crystal, space group, method, ΔE_f [eV/atom]
CuTeSe2, Cm, r²SCAN+rVV10, -0.01
Pb2Cs3F9, P-3m1, DFT-r2SCAN, -2.58
CuPt3Mg2Si4, P-4m2, DFT-r2SCAN, -0.53
YSmNa2Te4, P2/m, r²SCAN+rVV10, -1.58